Calculated properties

non-crystalline In-Zn oxide of metal composition In:Zn = 1:3, O atom (bonded to 1 In and 4 Zn; 3.98 Å from the defect) at an O vacancy holding one H (charge +1; as H on metal; the missing O was bonded to 1 In and 3 Zn; nearest metals Zn at 1.9 Å, Zn at 2.0 Å, In at 2.3 Å, Zn at 2.4 Å and Zn at 3.1 Å); HSE06 on r2SCAN geometries (remark: such values missed their lab check; a learned potential made the glass; the sign means little, as η is near 1); quadrupole coupling C_Q of ¹⁷O 1.71 MHz
Mo(110) surface reaction step MoO2Br2(s) + AlH2(s) → AlH2Br(s) + MoO2Br(s), with (s) denoting an adsorbed surface species; harmonic transition-state theory on RPBE//rev-vdW-DF2 (remark: only an estimate, as no saddle converged); log10 of the forward rate constant in s⁻¹ (200 °C, per site at unit coverages) 3.8; log10 of the forward rate constant in s⁻¹ (300 °C, per site at unit coverages) 5.3; log10 of the forward rate constant in s⁻¹ (400 °C, per site at unit coverages) 6.3; log10 of the backward rate constant in s⁻¹ (300 °C, per site at unit coverages) 3.9
free-standing Hf0.5Zr0.5O2 slab (parent phase: monoclinic P21/c, orientation: (010), cation layers: 6), interleaved Hf and Zr planes, each face modified by 1 replacement(s) of one O with 2 F per 27 Å² cell; r2SCAN on r2SCAN+rVV10 geometries (remark: not checked against measurements); surface energy (mean of both faces, relative to the crystal and free HF and H2O at 0 K) 0.2 J/m²; energy relative to the bulk monoclinic (P21/c) phase and free HF and H2O at 0 K 50.2 meV per cation; energy change from the bare film (per O replaced by 2 F, taking up HF and giving off H2O, negative if favorable) -2.127 eV; magnitude of the difference between its faces' vacuum levels 0.27 eV
alpha-Al2O3 (space group R-3c), F on O's site next to interstitial H, charge -1, spin 1/2, about C1 symmetry, nucleus: O with 4 Al at 1.79 to 2.06 Å, 1.88 Å from the atom with the most spin; HSE06 (remark: this charge is never the stable one); net p spin on the atom (in its PAW sphere) 0.056 electrons
splitting of surface-bound SiHOCH(CH2N(CH3)2)(CH3) into surface-bound SiOCH(CH2N(CH3)2)(CH3) and one H adatom on the NiSi2(111) slab terminated by silicon; harmonic transition-state theory on optB88-vdW//rev-vdW-DF2 (remark: the same calculation in rev-vdW-DF2 missed its lab check on barriers); log10 of the forward rate constant in s⁻¹ (200 °C) 10.7; log10 of the forward rate constant in s⁻¹ (300 °C) 11.2; log10 of the forward rate constant in s⁻¹ (400 °C) 11.5; log10 of the backward rate constant in s⁻¹ (300 °C, per site at unit coverages) 9.8
Ce-doped polar orthorhombic HfO2 (Pca2₁) with Ce on 6.25% of cation sites, epitaxially strained to the (111) plane of the polar phase at +1% biaxial strain, in its own lowest-energy orientation, single Hf30Ce2O64 SQS; r2SCAN+rVV10; volume per cation site 34.03 Å³; mean in-plane stress (positive if tensile) 4.0 GPa
anatase-type TiO2 with Ti-site co-doping by 1 Be and 2 Sb per 8 formula units, most stable of the configurations tested, unstressed, P1 space group; r2SCAN+rVV10 (remark: not checked against measurements); mean bond length of Ti 1.938 Å; effective coordination number of Ti 5.6; mean bond length of Sb 1.970 Å; effective coordination number of Sb 5.9; mean bond length of Be 1.572 Å; effective coordination number of Be 3
sp²-bonded amorphous BN, one HF molecule; transition-state theory on r2SCAN on r2SCAN+rVV10 geometries (remark: not checked against measurements; the glass is a bond-switching model; for the intact gas, which may also react with the glass; may be too low, as a cell with no path isn't counted; uncertain by an order of magnitude or more; a real film may be far more permeable; in some cells the gas reacts beyond the saddle); log10 of the permeability in mol/(m s Pa) (dilute gas, 200 °C, median over 2 cells) -29.8; log10 of the permeability in mol/(m s Pa) (dilute gas, 400 °C, median over 2 cells) -25.3